Computed values

Within DFT (r2SCAN), cubic Mg₂Zn₁₁(211) (Pm3̄) is found to have a surface energy of 0.97 J/m2.
Within DFT (r2SCAN), triclinic W₁₁Al₄(11̄0) (P1̄) is found to have a surface energy of 3.12 J/m2.
Within r²SCAN+rVV10, tetragonal LiZn₂GaS₄(001) (I4̄2m) is found to have a surface energy of 0.88 J/m2.
The (0001) surface of MgMnTi2O6 (R3) was studied in DFT (r2SCAN), where its surface energy equals 1.05 J/m2.
Within r²SCAN+rVV10, tetragonal Li₂HgSiSe₄(103) (I4̄2m) is found to have a surface energy of 0.48 J/m2.
monoclinic Cu₂SnTe₃(001) (Cc) was studied in r²SCAN+rVV10, where its surface energy equals 0.41 J/m2.
Within DFT (r2SCAN), orthorhombic monocalcium silicate(011) (Imma) is found to have a surface energy of 1.30 J/m2.
orthorhombic ScFe₂SiC(112) (Cmcm) was studied in DFT (r2SCAN), where its surface energy equals 1.87 J/m2.
The (10-13) surface of B82-Zr2Al (P63/mmc) was studied in r²SCAN+rVV10, where its surface energy equals 2.13 J/m2.
monoclinic Cu₁₆Cd₇BeSi₈S₃₂(111̄) (Cm) was studied in DFT (r2SCAN), where its surface energy equals 0.59 J/m2.
Within DFT (r2SCAN), rhombohedral Hf₄TiN₅(101̄7) (R3̄m) is found to have a surface energy of 1.78 J/m2.
The (201) surface of TaNiB2 (Pnma) (no spin) was studied in r²SCAN+rVV10, where its surface energy equals 3.42 J/m2.